DFT results

H3PO4-promoted Si–N hydrolysis of the silicon nitride model cluster Si(NH2)3-NHSiH3 in water, associative attack at 1 molar etchant, with 3 more water molecules included explicitly
functional: LC-ωPBE-D3(BJ)/SMD//B3LYP-D4
remark: this method missed its lab check
Gibbs energy of the reactant complex relative to the separated reactants (25 °C): -19.9 kJ/mol
Gibbs energy of the first intermediate relative to the separated reactants (adduct, 25 °C): -26.1 kJ/mol
Gibbs energy of the second transition state relative to the separated reactants (2 H transfers, 25 °C): -22.2 kJ/mol
Gibbs energy of the second intermediate relative to the separated reactants (adduct, 25 °C): -73.2 kJ/mol
Gibbs energy of the third intermediate relative to the separated reactants (adduct, 25 °C): -51.7 kJ/mol

tetragonal P1 Ta1 (No. 109), free-standing (001) slab, 1.14 nm thick,, 8-atomic-layer asymmetric slab, ordered O adsorption on the Ta-terminated top side at 9 × 10¹⁴ atoms/cm², 300 K, conduction along the high-conductance in-plane <100> axis
functional: RPBE on rescaled r2SCAN geometries
remark: not checked against measurements; for the clean film: functionals differ widely on its moments
ratio to the clean film's ballistic conductance (along the same crystal direction): 0.748

a-InGaZnO (In:Ga:Zn = 1:4:1), O atom (bonded to 1 In and 2 Ga at 1.82 to 2.10 Å), sample 7, generated by quenching, no defect introduced
functional: HSE06 on r2SCAN geometries
remark: such values missed their lab check; a learned potential made the glass
quadrupole coupling C_Q of ¹⁷O: 5.03 MHz

hexagonal C1 W1 (No. 187), Br at a vacancy trap on the W sublattice, 6 C and 2 W around the bromine atom
functional: DFT-r2SCAN
remark: rough, from a coarse k-mesh
relaxation volume: 5.1 Å³

a 4-atom Re cluster on Ta(110), lowest form found, unreacted with the surface
functional: DFT-PBEsol
remark: the same calculation in r2SCAN+rVV10 missed its lab check
binding energy per atom against isolated adatoms (positive if bound): 0.25 eV
energy to detach one atom as an isolated adatom: 0.55 eV
energy per atom relative to the bulk metal: 0.93 eV
binding energy per atom against free atoms (positive if bound): 7.86 eV
energy to split into adsorbed clusters of 2 and 2 atoms: 1.00 eV

4H-SiC, Ta(C), 4H phase, Ta displaced from the quasi-cubic C site into an interstitial-vacancy-like geometry, +3 charge state, 1×10²⁰ defects per cm³, without phonon-electron scattering, isotropic average
functional: r2SCAN + T-matrix and Boltzmann transport
remark: this method missed its lab check on dopants that give free carriers; the defect's scattering is probably a little low
reduction of the lattice thermal conductivity at 300 K: 78 %
added thermal resistivity at 300 K: 8.4 m K/kW

the reaction SiF2I* → SiF2* + I* on Si-terminated Mo5Si3(110)
functional: optB88-vdW//rev-vdW-DF2
remark: the same calculation in rev-vdW-DF2 missed its lab check
activation barrier from the adsorbed reactant: 0.23 eV

As1 Ga1, (Be(Ga)–O(As)) defect complex, charge -1, spin 1/2, about Cs symmetry, nucleus: As with 4 Ga at 2.46 Å, 6.21 Å from the atom with the most spin, mean of 2 alike
functional: r2SCAN on HSE06 geometries
remark: this charge is never the stable one; the isotropic part lacks core polarization; in a test radical the isotropic part was over 25% off the all-electron value
isotropic ⁷⁵As hyperfine coupling a: 61.3 MHz
axial ⁷⁵As hyperfine coupling b (A∥ = a + 2b): 5.69 MHz

amorphous Ga-Zn oxide (Ga:Zn = 1:5), H atom (of a hydroxyl; nearest O at 0.993 and 1.83 Å; its O has Ga at 1.93 Å (which has 4 O), Zn at 2.13 Å (4 O), Zn at 2.19 Å (4 O)) at interstitial H (charge +1; as a hydroxyl; nearest metals Zn at 2.4 Å, Ga at 2.5 Å, Zn at 2.6 Å, Ga at 2.6 Å and Zn at 2.8 Å)
functional: HSE06 on r2SCAN geometries
remark: such values missed their lab check, which had only other elements; a learned potential made the glass
quadrupole coupling C_Q of ²H: 0.216 MHz
field-gradient asymmetry η: 0.03

gas-phase formation of Ni(CH2CHCH2)(CH3) and Ga(CH2CHCH2)(CH3)2 from Ni(CH2CHCH2)2 and Ga(CH3)3 via ligand exchange
functional: collision-limit rate theory on PBE0-D3(BJ)//ωB97X-D3(BJ)
remark: not checked against measurements; no saddle was found, and the real rate may be far lower
log10 of an upper bound on the rate constant in cm³ molecule⁻¹ s⁻¹ (100 °C, high-pressure limit): -28.0
log10 of an upper bound on the rate constant in cm³ molecule⁻¹ s⁻¹ (200 °C, high-pressure limit): -23.6
log10 of an upper bound on the rate constant in cm³ molecule⁻¹ s⁻¹ (300 °C, high-pressure limit): -20.7
log10 of an upper bound on the rate constant in cm³ molecule⁻¹ s⁻¹ (400 °C, high-pressure limit): -18.7

In1 P1, (Mg(In)–N(P)) defect complex, charge -1, C3v symmetry, local vibrational mode: the highest of 4, mainly a stretch of Mg-N
functional: DFT-r2SCAN
isotope shift of the harmonic wavenumber (¹⁵N in place of ¹⁴N at the defect's N): -12.6 cm-1
isotope shift of the harmonic wavenumber (²⁶Mg in place of ²⁴Mg at the defect's Mg): -2.5 cm-1

a-InGaO (In:Ga = 2:1), O atom (bonded to 1 In and 3 Ga; 2.66 Å from the defect) at an O vacancy holding two H (charge +2; as one H on metal and a hydroxyl; the missing O was bonded to 1 In and 2 Ga; nearest metals Ga at 2.0 Å, Ga at 2.1 Å, In at 2.4 Å, In at 3.0 Å and Ga at 3.7 Å)
functional: DFT-r2SCAN
remark: such values missed their lab check; a learned potential made the glass
quadrupole coupling C_Q of ¹⁷O: 2.18 MHz
field-gradient asymmetry η: 0.57

monoclinic HfO2(001) hydroxylated to 7.6 bridged OH groups/nm², surface Hf atom (bonded to 6 O, and to Cl of the adsorbate; 1.1 Å below the adsorbate-free surface's top heavy atom) beside intact adsorbed MoO2Cl2, adsorbate coverage of 0.95 per nm²
functional: r2SCAN on r2SCAN+rVV10 geometries
Bader charge of Hf (ground state): 2.62 e
Bader charge of Hf (with the core hole, counting its charge): 2.77 e

Hf2Si2O5N2 with an amorphous structure, reaction Hf-O + HBr → Hf-Br + H-O of one molecule with one Hf-O bond, at one 2.02 Å bond picked for a low transition state, with the attacked Hf bonded to 3 O and 2 N, and the leaving O to 1 Si and 1 Hf at an angle of 104° to the bond
functional: transition-state theory on r2SCAN+rVV10
remark: not checked against measurements; a learned potential made the glass; the attacked bond doesn't fully break; no tunnelling or back reaction
log10 of the prefactor in s⁻¹ (including the zero-point term, 25 °C): 13.4
log10 of the prefactor in s⁻¹ (including the zero-point term, 400 °C): 13.2
log10 of the prefactor in s⁻¹ (including the zero-point term, 900 °C): 13.2

bare rutile GeO2(110), ordered monolayer of the carboxylic acid C11H5F17O2 (R-COOH → RCOO* + H*, R = 1H,1H,2H,2H-perfluorodecyl, H* on a surface anion), 3.74 molecules/nm², 2 per cell
functional: optB88-vdW on rev-vdW-DF2 geometries
remark: this kind of calculation missed its lab check; sensitive to the slab's thickness; such changes were mostly too negative
change in work function on coating (the step in the vacuum level, with no band bending): -0.43 eV

complexation equilibrium [Ni(C5H7O2)(H2O)4]⁺ + C5H7O2⁻ ⇄ [Ni(C5H7O2)2(H2O)2] + 2 H2O in water, ligand, in any protonation state: acetylacetonate
functional: ωB97M-V/C-PCM//B3LYP-D4 with no outer waters
remark: the same calculation in ωB97M-V/SMD missed its lab check
log10 of the binding constant at 25 °C: 14.5